DFT (r2SCAN) gives Ti2Ni intermetallic (I4/mmm, No. 139) (+2.4% biaxial strain in the (001) plane, other dimensions held) a mean nearest-neighbour (NN) spacing of 2.647 Å, a shortest bond length from Ti to its first coordination sphere of 2.647 Å and a longest Ti–neighbour distance in the first coordination sphere of 3.320 Å.
DFT (r2SCAN) predicts that potassium thorium tin sulfide (K2ThSnS4) (P2/m, No. 10) (on the lattice of Tl2ThSnS4) has a mean nearest-neighbour (NN) spacing of 2.918 Å and a mean bond length between the K site and its 6 nearest neighbours of 3.251 Å.
r²SCAN+rVV10 gives AlBN2 (Cm, No. 8) (+1% biaxial strain in the (100) plane, other dimensions held) a mean nearest-neighbour (NN) spacing of 1.595 Å, a shortest bond length from B to its first coordination sphere of 1.505 Å and a longest B–neighbour distance in the first coordination sphere of 1.523 Å.
hybrid DFT (HSE06) gives NaCu2VSe4 (P-42m) (on the lattice of AgCu2VSe4) a mean nearest-neighbour (NN) spacing of 2.378 Å and a mean bond length between the Na site and its 4 nearest neighbours of 2.660 Å.
DFT (PBEsol) gives CrCu5 intermetallic (Cmmm, No. 65) (on the lattice of CrRh5) a mean nearest-neighbour (NN) spacing of 2.625 Å and a mean bond length between the Cu site and its 12 nearest neighbours of 2.649 Å.
DFT (r2SCAN) predicts that InAlN2 (P3m1) (+1.6% uniaxial strain along [1-100], other dimensions held) has a mean nearest-neighbour (NN) spacing of 1.958 Å, a shortest bond length from Al to its first coordination sphere of 1.865 Å and a longest Al–neighbour distance in the first coordination sphere of 2.011 Å.
DFT (r2SCAN) gives lutetium vanadium oxide (LuVO4) (I4_1/amd, No. 141) (on the lattice of BiVO4) a mean nearest-neighbour (NN) spacing of 1.844 Å and a mean bond length between the Lu site and its 8 nearest neighbours of 2.435 Å.
DFT (PBEsol) predicts that Y2ZnIn3 intermetallic (Cm, No. 8) (on the lattice of Ca2ZnIn3) has a mean nearest-neighbour (NN) spacing of 2.873 Å and a first-shell ⟨d⟩ at the Y site of 3.484 Å.
DFT (r2SCAN) gives Cu3Si (Pm-3m) (on the lattice of Ni3Si) a mean nearest-neighbour (NN) spacing of 2.450 Å and a mean bond length between the Cu site and its 12 nearest neighbours of 2.450 Å.
DFT (r2SCAN) gives Lu2PtAl3 intermetallic (R-3m, No. 166) (on the lattice of La2PtAl3) a mean nearest-neighbour (NN) spacing of 2.963 Å and a mean bond length between the Lu site and its 16 nearest neighbours of 3.344 Å.
HSE06+D3 predicts that mercury fluoride (HgF) (I4/mmm, No. 139) (at 4 GPa) (remark: doubtful: two programs disagree under rVV10) has a mean nearest-neighbour (NN) spacing of 2.171 Å, a shortest bond length from F to its first coordination sphere of 2.171 Å and a longest F–neighbour distance in the first coordination sphere of 2.171 Å.
rVV10 predicts that SnPb3F4Br4 (Cm, No. 8) (+1.6% uniaxial strain along [010], other dimensions held) has a mean nearest-neighbour (NN) spacing of 2.588 Å, a shortest bond length from Sn to its first coordination sphere of 2.202 Å and a longest Sn–neighbour distance in the first coordination sphere of 2.365 Å.
hybrid DFT (HSE06) predicts that Mg4Se3O (P-43m, No. 215) (on the lattice of Mg4Te3O) has a mean nearest-neighbour (NN) spacing of 2.401 Å and a mean bond length between the Se site and its 4 nearest neighbours of 2.713 Å.
DFT (r2SCAN) predicts that LaCuGaAl2 intermetallic (Imm2, No. 44) (on the lattice of LaPdGaAl2) has a mean nearest-neighbour (NN) spacing of 2.636 Å and a mean bond length between the Cu site and its 5 nearest neighbours of 2.495 Å.
DFT (r2SCAN) predicts that scandium tungsten oxide (Sc3WO) (Pm-3m, No. 221) (on the lattice of Sc3NbO) has a mean nearest-neighbour (NN) spacing of 2.396 Å and a mean bond length between the W site and its 12 nearest neighbours of 3.130 Å.
DFT (PBEsol) gives Ag2Al (C2/c) (on the lattice of Ag2In) a mean nearest-neighbour (NN) spacing of 2.905 Å and a mean bond length between the Al site and its 12 nearest neighbours of 2.957 Å.
r²SCAN+D3(BJ) gives SbS2 (C2/m) (+1% biaxial strain in the (001) plane, other dimensions held) a mean nearest-neighbour (NN) spacing of 2.318 Å and a longest S–neighbour distance in the first coordination sphere of 2.733 Å.
DFT (r2SCAN) predicts that PbSiGe2 (C2/m, No. 12) (+3% uniaxial strain along [010], other dimensions held) has a mean nearest-neighbour (NN) spacing of 2.499 Å, a shortest bond length from Si to its first coordination sphere of 2.405 Å and a longest Si–neighbour distance in the first coordination sphere of 2.705 Å.
DFT (r2SCAN) gives titanium tantalum niobium nitride (TiTaNb2N4) (P4mm, No. 99) (on the lattice of HfTaNb2N4) a mean nearest-neighbour (NN) spacing of 2.205 Å and a mean bond length between the Ti site and its 6 nearest neighbours of 2.212 Å.
r²SCAN+D3(BJ) gives TaNSe (R-3m, No. 166) (on the lattice of TaNS) a mean nearest-neighbour (NN) spacing of 2.258 Å and a mean bond length between the Se site and its 3 nearest neighbours of 2.645 Å.
DFT (r2SCAN) gives ScPdAg (Cmcm) (+3% shear strain between [010] and [100]) a mean nearest-neighbour (NN) spacing of 2.793 Å, a shortest bond length from Ag to its first coordination sphere of 2.795 Å and a longest Ag–neighbour distance in the first coordination sphere of 3.502 Å.
DFT (r2SCAN) predicts that Rh2PtCu3 (Amm2) (+2.25% shear strain between [100] and [010]) has a mean nearest-neighbour (NN) spacing of 2.574 Å, a shortest bond length from Pt to its first coordination sphere of 2.630 Å and a longest Pt–neighbour distance in the first coordination sphere of 2.710 Å.
DFT (r2SCAN) gives tungsten gold selenide (WAuSe4) (P2/m, No. 10) (on the lattice of CrAuSe4) a mean nearest-neighbour (NN) spacing of 2.511 Å and a mean bond length between the W site and its 6 nearest neighbours of 2.541 Å.
DFT (r2SCAN) predicts that InAl2GaAs2Sb2 (Pm, No. 6) (+1.5% biaxial strain in the (010) plane, other dimensions held) has a mean nearest-neighbour (NN) spacing of 2.562 Å, a shortest bond length from As to its first coordination sphere of 2.462 Å and a longest As–neighbour distance in the first coordination sphere of 2.648 Å.
DFT (PBEsol) predicts that lanthanum germanide (LaGe) (Pnma, No. 62) (on the lattice of LaSi) has a mean nearest-neighbour (NN) spacing of 2.844 Å and a mean bond length between the Ge site and its 2 nearest neighbours of 2.600 Å.
DFT (r2SCAN) gives TaHf2W3 intermetallic (P4/mmm, No. 123) (on the lattice of TaNb2W3) a mean nearest-neighbour (NN) spacing of 2.777 Å and a mean bond length between the Hf site and its 8 nearest neighbours of 2.817 Å.
DFT (r2SCAN) gives Mg2ScZrAu2Cu2 (P-4m2, No. 115) (on the lattice of Mg2ScZrAu2Ag2) a mean nearest-neighbour (NN) spacing of 2.874 Å and a mean bond length between the Cu site and its 8 nearest neighbours of 2.895 Å.
DFT (PBEsol) gives indium aluminum sulfide (InAlS2) (Pnma, No. 62) (on the lattice of InAlSe2) a mean nearest-neighbour (NN) spacing of 2.399 Å and a first-shell ⟨d⟩ at the S site of 2.302 Å.
r²SCAN+D3(BJ) gives ZrPt2S2Se4 (P3m1) (+4.5% shear strain between [11-20] and [1-100]) a mean nearest-neighbour (NN) spacing of 2.502 Å, a shortest bond length from S to its first coordination sphere of 2.409 Å and a longest S–neighbour distance in the first coordination sphere of 2.573 Å.
DFT (r2SCAN) gives rubidium magnesium copper selenide (RbMgCuSe2) (P2/c, No. 13) (on the lattice of KMgCuSe2) a mean nearest-neighbour (NN) spacing of 2.551 Å and a mean bond length between the Rb site and its 6 nearest neighbours of 3.453 Å.
DFT (r2SCAN) predicts that BaAu2Sn2 intermetallic (I4/mmm, No. 139) (+3% shear strain between [110] and [001]) has a mean nearest-neighbour (NN) spacing of 2.967 Å, a shortest bond length from Sn to its first coordination sphere of 2.810 Å and a longest Sn–neighbour distance in the first coordination sphere of 2.838 Å.
hybrid DFT (HSE06) predicts that In2Al2PAs3 (R3m, No. 160) (+1.12% shear strain between [1-100] and [11-20]) has a mean nearest-neighbour (NN) spacing of 2.493 Å, a shortest bond length from As to its first coordination sphere of 2.447 Å and a longest As–neighbour distance in the first coordination sphere of 2.647 Å.